First-principles data

Task: estimate the LDA result for tetragonal AgIr (P4/mmm) (remark: doubtful: it includes the strain energy of another functional's geometry).
Answer: enthalpy of mixing ΔH<sub>mix</sub> with respect to pure Fm-3m iridium and Fm-3m silver 574.6 meV/atom